Computed values

formula	symmetry	case	theory	lowest ω_opt(Γ) (< 0 if imaginary) [cm^-1]
ZnAl4As4S	No. 160	on the lattice of ZnGa4As4S	PET-OMat-S (machine-learned potential)	51.15
In2Ga3P4As	R3m	-	PET-OMat-S (machine-learned potential)	38.79
TiRuPtCu	No. 47	-	MACE-MPA-0 (machine-learned potential)	127.4
Hg3PI3	No. 6	-	PBEsol	18.08
AlB3As4	No. 160	-	PET-MAD-S 1.6 (machine-learned potential)	77.66
Sc3AgAl2	No. 123	-	HSE06	88.96
ordered Cs0.25Rb0.5K0.25H	No. 123	-4.5% biaxial strain in the (001) plane	HSE06	34.70
Ca3Tl3SeS2Cl3	No. 8	+1% uniaxial strain along [100]	rVV10	41.31